First-principles data

Crystal & Case & Functional & Remark & Mean energy of the third-lowest majority-spin Ce f level in the conduction band (above the valence band edge) [eV] & Bottom of the third-lowest majority-spin Ce f level in the conduction band (above the valence band edge) [eV] & Top of the third-lowest majority-spin Ce f level in the conduction band (above the valence band edge) [eV] & Filling of the third-lowest majority-spin Ce f level in the conduction band [%] & Share on Ce of the third-lowest majority-spin Ce f level in the conduction band [%] \\
\hline
α-Ga2O3 (R-3c) with Ce on 1.56% of the Ga sites (6.5×10²⁰ cm⁻³) & periodic array of neutral dopants, at the undoped r2SCAN lattice, no spin-orbit coupling & DFT (r2SCAN) & not checked against measurements; dopant states pin the Fermi level, so the carrier count is an estimate & 5.67 & 5.61 & 5.70 & 0.0 & 90 \\